First-principles data

When the aqueous cleavage of the In-N bond of In(OH)2(H2O)-NHIn(OH)2(H2O) (a cluster model of InN) by H3PO4 (3 further explicit waters, etchant at 1 mol/L, a path on which the metal first binds the new group) is calculated with ωB97M-V/SMD//B3LYP-D4 (remark: this method missed its lab check; the change with temperature is unreliable; the metal has fewer neighbors than in many solids, so may react far more easily than its film; the metal may hold too few waters; ωB97M-V's barriers on metals are below measured ones; forms with a further bridge, which can be much lower, were left out), the per-bond log10 TST rate (rate in s⁻¹) for 1 M etchant at T = 80 °C is 1.4 and the per-bond log10 TST rate (rate in s⁻¹) for 1 M etchant at T = 160 °C is 3.5.
When the splitting of the silicon model compound SiH2(SiH3)-SiH3 at the Si-Si bond by the F⁻ anion in water (plus 2 explicit H2O, etchant conc. 1 M, proceeding associatively) is calculated with PBE0-D3(BJ)/SMD//B3LYP-D4 (remark: this method missed its lab check; the change with temperature is unreliable; rough, as its top isn't a saddle), the per-bond log10 TST rate (rate in s⁻¹) for 1 M etchant at T = 80 °C is -2.3.
We ran LC-ωPBE-D3(BJ)/SMD//B3LYP-D4 on the splitting of InCl2(H2O)-OIn(OH)2(H2O) (In2O3 model cluster) at the In–O bond by H2O2 (its O–O bond remaining unbroken) under aqueous conditions (microsolvated by 3 extra waters, 1 mol/L etchant, metal binds the entering ligand first) (remark: this method missed its lab check; the change with temperature is unreliable; the metal has fewer neighbors than in many solids, so may react far more easily than its film; the metal may hold too few waters; ωB97M-V's barriers on metals are below measured ones; forms with a further bridge, which can be much lower, were left out) and found that its per-bond log10 TST rate (rate in s⁻¹) for 1 M etchant at T = 80 °C is 7.4.
When the aqueous cleavage of the Si-O bond of Si(SiH3)3-OH (a cluster model of silicon) by F⁻ (plus 3 explicit H2O, etchant conc. 1 M, proceeding associatively) is calculated with LC-ωPBE-D3(BJ)/SMD//B3LYP-D4 (remark: this method missed its lab check; rough, as its top isn't a saddle), the per-bond log10 TST rate (rate in s⁻¹) for 1 M etchant at T = 25 °C is -3.2.
When the aqueous oxidation of Si(OH)2F-CH3 (low-k organosilicate cluster model) at its Si-C bond by HO2⁻ (with 3 extra water molecules treated explicitly, 1 mol L⁻¹ etchant, oxidation via a multistep mechanism) is calculated with ωB97M-V/C-PCM//B3LYP-D4 (remark: this method missed its lab check; the change with temperature is unreliable; probably too high, as this functional overestimates saddles with a long O-O bond), the per-bond log10 TST rate (rate in s⁻¹) for 1 M etchant at T = 80 °C is -6.9.
When the aqueous cleavage of the Si-Cl bond of Si(SiH3)3-Cl (a cluster model of silicon after a halogen's etch) by HF (1 further explicit water, etchant at 1 mol/L, associative path) is calculated with DLPNO-CCSD(T)/CBS//B3LYP-D4 plus ωB97M-V/SMD solvation (remark: this method missed its lab check; the change with temperature is unreliable), the per-bond log10 TST rate (rate in s⁻¹) for 1 M etchant at T = 80 °C is 3.1.
We ran LC-ωPBE-D3(BJ)/SMD//B3LYP-D4 on the aqueous cleavage of the Zr-O bond of Zr(OH)3-OZr(OH)3 (a cluster model of ZrO2) by H3PO4 (6 further explicit waters, etchant at 1 mol/L, a path on which the metal first binds the new group) (remark: this method missed its lab check; the change with temperature is unreliable; the metal has fewer neighbors than in many solids, so may react far more easily than its film; the metal may hold too few waters; ωB97M-V's barriers on metals are below measured ones; forms with a further bridge, which can be much lower, were left out) and found that its per-bond log10 TST rate (rate in s⁻¹) for 1 M etchant at T = 80 °C is 4.6 and its per-bond log10 TST rate (rate in s⁻¹) for 1 M etchant at T = 160 °C is 6.3.
We ran PBE0-D3(BJ)/SMD//B3LYP-D4 on the aqueous Ga–As oxidation reaction between H2O2 and the Ga(OH)2(H2O)–AsH2 molecular cluster model of GaAs (with 3 extra water molecules treated explicitly, 1 mol L⁻¹ etchant, oxidation via a multistep mechanism) (remark: this method missed its lab check; the change with temperature is unreliable; B3LYP-D4 and ωB97M-V disagree, so the saddle may be misplaced; the metal has fewer neighbors than in many solids, so may react far more easily than its film; the metal may hold too few waters; ωB97M-V's barriers on metals are below measured ones) and found that its per-bond log10 TST rate (rate in s⁻¹) for 1 M etchant at T = 80 °C is -2.3.
When the aqueous In–P oxidation reaction between H2O2 and the In(OH)2(H2O)–PH2 molecular cluster model of InP (with 4 extra water molecules treated explicitly, 1 mol L⁻¹ etchant, oxidation via a multistep mechanism) is calculated with LC-ωPBE-D3(BJ)/SMD//B3LYP-D4 (remark: this method missed its lab check; the change with temperature is unreliable; B3LYP-D4 and ωB97M-V disagree, so the saddle may be misplaced; the metal has fewer neighbors than in many solids, so may react far more easily than its film; the metal may hold too few waters; ωB97M-V's barriers on metals are below measured ones), the per-bond log10 TST rate (rate in s⁻¹) for 1 M etchant at T = 80 °C is -7.3.
When the aqueous cleavage of the Si-C bond of Si(OSiH3)(OH)2-CH3 (a cluster model of a low-k organosilicate) by OH⁻ with N(CH3)4⁺ (3 further explicit waters, etchant at 1 mol/L, its parts already together, associative path) is calculated with PBE0-D3(BJ)/SMD//B3LYP-D4 (remark: this method missed its lab check; the change with temperature is unreliable; B3LYP-D4 and ωB97M-V disagree, so the saddle may be misplaced), the log10 of the Eyring rate constant per bond (s⁻¹) at 80 °C and 1 M preassociated etchant is -7.3.
When the aqueous cleavage of the Ta-O bond of TaO(OH)2-OTaO(OH)2 (a cluster model of Ta2O5) by H3PO4 (2 further explicit waters, etchant at 1 mol/L, a path on which the metal first binds the new group) is calculated with LC-ωPBE-D3(BJ)/SMD//B3LYP-D4 (remark: this method missed its lab check; the change with temperature is unreliable; a lower path may exist; the metal has fewer neighbors than in many solids, so may react far more easily than its film; the metal may hold too few waters; ωB97M-V's barriers on metals are below measured ones; forms with a further bridge, which can be much lower, were left out), the per-bond log10 TST rate (rate in s⁻¹) for 1 M etchant at T = 80 °C is 2.3 and the per-bond log10 TST rate (rate in s⁻¹) for 1 M etchant at T = 160 °C is 4.3.
We ran r2SCAN-D4/SMD//B3LYP-D4 on the aqueous cleavage of the Si-C bond of Si(OH)2-CH2 in the ring Si(OH)2CH2(SiH2CH2) (a cluster model of SiC or SiCO) by OH⁻ (plus 3 explicit H2O, etchant conc. 1 M, proceeding associatively) (remark: this method missed its lab check; the change with temperature is unreliable) and found that its per-bond log10 TST rate (rate in s⁻¹) for 1 M etchant at T = 80 °C is 5.0.
When the Ge–Ge bond-breaking reaction of N(CH3)4⁺/OH⁻ with Ge(GeH3)2(OH)-GeH3, a cluster model for germanium, in water (adduct-free direct pathway, 1 M etchant as a preformed complex, 3 added explicit waters) is calculated with r2SCAN-D4/SMD//B3LYP-D4 (remark: this method missed its lab check; the change with temperature is unreliable; ωB97M-V's barriers for Ge and SiGe are far above those from measured etch rates), the log10 of the Eyring rate constant per bond (s⁻¹) at 80 °C and 1 M preassociated etchant is 0.4.
When aqueous-phase silicon–nitrogen bond hydrolysis assisted by H3PO4 in silicon nitride modeled as the Si(NH2)F2-N(SiH3)2 cluster (plus 3 explicit H2O, etchant conc. 1 M, proceeding associatively) is calculated with ωB97M-V/C-PCM//B3LYP-D4 (remark: this method missed its lab check; the change with temperature is unreliable; probably overstates the barrier, as another protonated group would leave first; another of the molecules may react from a side branch more easily; ωB97M-V's Si-N barriers are far below those from measured etch rates), the per-bond log10 TST rate (rate in s⁻¹) for 1 M etchant at T = 80 °C is 4.5 and the per-bond log10 TST rate (rate in s⁻¹) for 1 M etchant at T = 160 °C is 5.1.
We ran r2SCAN-D4/SMD//B3LYP-D4 on the aqueous cleavage of the Si-O bond of Si(CH3)2-O in the ring Si(CH3)2O(SiH2O) (a cluster model of a low-k organosilicate) by F⁻ (plus 3 explicit H2O, etchant conc. 1 M, proceeding associatively) (remark: this method missed its lab check; the change with temperature is unreliable) and found that its per-bond log10 TST rate (rate in s⁻¹) for 1 M etchant at T = 80 °C is 6.5.
We ran PBE0-D3(BJ)/SMD//B3LYP-D4 on the aqueous cleavage of the Si-N bond of Si(SiH3)3-NHSiH3 (a cluster model of silicon-rich nitride) by F⁻ (plus 3 explicit H2O, etchant conc. 1 M, proceeding associatively) (remark: this method missed its lab check; the change with temperature is unreliable; the vibrations don't confirm a saddle; ωB97M-V's Si-N barriers are far below those from measured etch rates) and found that its per-bond log10 TST rate (rate in s⁻¹) for 1 M etchant at T = 80 °C is -0.8.
When the aqueous-phase hydrolysis of the Si-C linkage by H3O⁺ in the Si(OH)3-CH3 cluster representing a low-κ organosilicate dielectric (1 further explicit water, etchant at 1 mol/L, dissociative path) is calculated with PBE0-D3(BJ)/SMD//B3LYP-D4 (remark: this method missed its lab check; the change with temperature is unreliable; with so few waters the barrier may be far off), the per-bond log10 TST rate (rate in s⁻¹) for 1 M etchant at T = 80 °C is -10.9 and the per-bond log10 TST rate (rate in s⁻¹) for 1 M etchant at T = 160 °C is -7.9.
We ran LC-ωPBE-D3(BJ)/SMD//B3LYP-D4 on the aqueous cleavage of the Ge-O bond of Ge(OH)3-OGe(OH)3 (a cluster model of GeO2) by HF2⁻ (no further explicit waters, etchant at 1 mol/L, associative path) (remark: this method missed its lab check; the change with temperature is unreliable; the vibrations don't confirm a saddle; with so few waters the barrier may be far off) and found that its per-bond log10 TST rate (rate in s⁻¹) for 1 M etchant at T = 80 °C is 7.9.
When the cleavage by HF with H3PO4 of the Si–N bond of Si(OSiH3)(NH2)2–NHSiH3, a silicon oxynitride cluster, in aqueous medium (3 additional explicit water molecules, 1 M preassociated etchant, associative pathway) is calculated with r2SCAN-D4/SMD//B3LYP-D4 (remark: this method missed its lab check; the change with temperature is unreliable; probably overstates the barrier, as another protonated group would leave first; another of the molecules may react from a side branch more easily; ωB97M-V's Si-N barriers are far below those from measured etch rates), the log10 of the Eyring rate constant per bond (s⁻¹) at 80 °C and 1 M preassociated etchant is 1.5 and the log10 of the Eyring rate constant per bond (s⁻¹) at 160 °C and 1 M preassociated etchant is 3.8.
We ran r2SCAN-D4/SMD//B3LYP-D4 on the aqueous oxidation of the Si-Si bond of SiF3-Si(SiH3)2GeH3 (a cluster model of SiGe) by HO2⁻ (3 further explicit waters, etchant at 1 mol/L, multistep oxidation) (remark: this method missed its lab check; the change with temperature is unreliable) and found that its per-bond log10 TST rate (rate in s⁻¹) for 1 M etchant at T = 80 °C is 7.8.
When acidic hydrolysis of Si(CH2Cl)(CH3)2-OSiH3 at the Si-O bond by H3O⁺ in water (cluster model of a silylated oxide or low-k film) (3 more waters included explicitly, 1 mol dm⁻³ etchant, proceeds directly with no adduct) is calculated with r2SCAN-D4/SMD//B3LYP-D4 (remark: this method missed its lab check; the change with temperature is unreliable; probably too high, as the hydronium must stay beside the bond), the per-bond log10 TST rate (rate in s⁻¹) for 1 M etchant at T = 80 °C is -3.6 and the per-bond log10 TST rate (rate in s⁻¹) for 1 M etchant at T = 160 °C is -2.0.
We ran r2SCAN-D4/SMD//B3LYP-D4 on the aqueous cleavage of the Si-O bond of Si(OH)3-OSi(OSiH3)3 (a cluster model of SiO2) by water (helped by H3PO4) (3 further explicit waters, etchant at 1 mol/L, associative path) (remark: this method missed its lab check; the change with temperature is unreliable) and found that its per-bond log10 TST rate (rate in s⁻¹) for 1 M etchant at T = 80 °C is 1.9 and its per-bond log10 TST rate (rate in s⁻¹) for 1 M etchant at T = 160 °C is 1.8.
When the aqueous SiF3-H + H2O reaction (Si–H cleavage assisted by NH3) (plus 3 explicit H2O, etchant conc. 1 M, proceeding associatively) is calculated with LC-ωPBE-D3(BJ)/SMD//B3LYP-D4 (remark: this method missed its lab check; the change with temperature is unreliable), the per-bond log10 TST rate (rate in s⁻¹) for 1 M etchant at T = 80 °C is -0.3.
We ran PBE0-D3(BJ)/SMD//B3LYP-D4 on the aqueous cleavage of the Si-Cl bond of Si(SiH3)3-Cl (a cluster model of silicon after a halogen's etch) by F⁻ (3 further explicit waters, etchant at 1 mol/L, associative path) (remark: this method missed its lab check; the change with temperature is unreliable; rough, as its top isn't a saddle) and found that its per-bond log10 TST rate (rate in s⁻¹) for 1 M etchant at T = 80 °C is 6.1.
When silicon–hydrogen bond scission in SiH2(OH)-H on reaction with HF2⁻ under aqueous conditions (plus 3 explicit H2O, etchant conc. 1 M, proceeding associatively) is calculated with LC-ωPBE-D3(BJ)/SMD//B3LYP-D4 (remark: this method missed its lab check; the change with temperature is unreliable), the per-bond log10 TST rate (rate in s⁻¹) for 1 M etchant at T = 80 °C is 2.5.
When ScCl2(H2O)–OSc(OH)2(H2O) + H3O⁺(aq) (Sc–O acid hydrolysis, Sc2O3 cluster model) (hydrolysis reaction, 3 additional explicit waters, etchant concentration 1 mol/L) is calculated with r2SCAN-D4/SMD//B3LYP-D4 (remark: this method missed its lab check; the change with temperature is unreliable; the metal has fewer neighbors than in many solids, so may react far more easily than its film; the metal may hold too few waters; ωB97M-V's barriers on metals are below measured ones; forms with a further bridge, which can be much lower, were left out), the per-bond log10 TST rate (rate in s⁻¹) for 1 M etchant at T = 80 °C is 5.3 and the per-bond log10 TST rate (rate in s⁻¹) for 1 M etchant at T = 160 °C is 6.5.
When the NH3-mediated oxidation of the Si-H linkage of cluster SiH(GeH3)2-H (SiGe model) by H2O2 in H2O (3 more explicit waters, c(etchant) = 1 mol/L, etchant preassembled, oxidation in multiple steps) is calculated with PBE0-D3(BJ)/SMD//B3LYP-D4 (remark: this method missed its lab check; the change with temperature is unreliable), the log10 of the Eyring rate constant per bond (s⁻¹) at 80 °C and 1 M preassociated etchant is -3.5.
We ran r2SCAN-D4/SMD//B3LYP-D4 on aqueous-phase scission of the titanium–oxygen bond in Ti(OH)3-OTi(OH)3 (a molecular model for TiO2) by the OH⁻ ion (1 additional explicit water molecule(s), etchant 1 mol/L, hydrolysis pathway) (remark: this method missed its lab check; the change with temperature is unreliable; the metal has fewer neighbors than in many solids, so may react far more easily than its film; the metal may hold too few waters; with so few waters the barrier may be far off; ωB97M-V's barriers on metals are below measured ones; forms with a further bridge, which can be much lower, were left out) and found that its per-bond log10 TST rate (rate in s⁻¹) for 1 M etchant at T = 80 °C is 8.6.
We ran LC-ωPBE-D3(BJ)/SMD//B3LYP-D4 on the aqueous Ga–P oxidation reaction between H2O2 and the Ga(OH)2(H2O)–PH2 molecular cluster model of GaP (with 3 extra water molecules treated explicitly, 1 mol L⁻¹ etchant, oxidation via a multistep mechanism) (remark: this method missed its lab check; the change with temperature is unreliable; the metal has fewer neighbors than in many solids, so may react far more easily than its film; the metal may hold too few waters; ωB97M-V's barriers on metals are below measured ones) and found that its per-bond log10 TST rate (rate in s⁻¹) for 1 M etchant at T = 80 °C is -5.6.
When hydrolysis of the Si–O bond in the SiO2 cluster model Si(OH)3-OSi(OH)2F by H2O in aqueous solution (model with 3 extra explicit waters, reacting associatively in pure water) is calculated with LC-ωPBE-D3(BJ)/SMD//B3LYP-D4 (remark: this method missed its lab check; the change with temperature is unreliable), the log₁₀(k_TST/s⁻¹) per bond (pure H₂O, 80 °C) is 0.3 and the log₁₀(k_TST/s⁻¹) per bond (pure H₂O, 160 °C) is 0.7.
We ran DLPNO-CCSD(T)/CBS//B3LYP-D4 plus ωB97M-V/SMD solvation on the reaction Si(OH)3-OH + H2O (Si–O cleavage, aq) (model with 2 extra explicit waters, reacting associatively in pure water) (remark: this method missed its lab check; the change with temperature is unreliable) and found that its log₁₀(k_TST/s⁻¹) per bond (pure H₂O, 80 °C) is -4.6 and its log₁₀(k_TST/s⁻¹) per bond (pure H₂O, 160 °C) is -3.3.
When Zr-O bond breaking by H2SO4(aq) in ZrO2 modeled as a Zr(OH)3-OZr(OH)3 cluster (3 additional explicit water molecules, 1 M preassociated etchant, incoming ligand binds to the metal first) is calculated with r2SCAN-D4/SMD//B3LYP-D4 (remark: this method missed its lab check; the change with temperature is unreliable; the metal has fewer neighbors than in many solids, so may react far more easily than its film; the metal may hold too few waters; ωB97M-V's barriers on metals are below measured ones; forms with a further bridge, which can be much lower, were left out), the log10 of the Eyring rate constant per bond (s⁻¹) at 80 °C and 1 M preassociated etchant is 5.5 and the log10 of the Eyring rate constant per bond (s⁻¹) at 160 °C and 1 M preassociated etchant is 6.8.